Computed values

We ran r2SCAN on rhombohedral ordered HfSi₁.₅Ge₀.₅C₂ (R3m) (at 6 GPa) (remark: without LO-TO splitting) and found that its maximum zone-center phonon frequency (no LO-TO splitting) is 849 cm-1.